DFT results

compound, symmetry, system, theory, remark, magnetic moment [μB per atom]
NbCu2, Fd-3m, -, PBEsol, -, 0.2
CoPtAl2, P1, -, BEEF-vdW, -, 0.2
CsKMoOF5, Imm2, -1% biaxial strain in the (010) plane, r2SCAN, -, 0.1
Mn2Co2PtNi3, C2/m, -, HSE06, not the ground state, 0.0